Calculated properties

reaction Ir(acac)(CO)2* → Ir(CO)2* + acac* on Ir(211) precovered with 6.6 CH3 per nm², 1.82 nm² cell, acac: acetylacetonate; rev-vdW-DF2; Ir-O distance in the transition state (breaking bond) 2.54 Å; magnitude of the transition state's imaginary frequency (rigid slab) 83 cm-1; net Bader charge on the adsorbate in the transition state -0.44 e; zero-point correction to the forward barrier -0.02 eV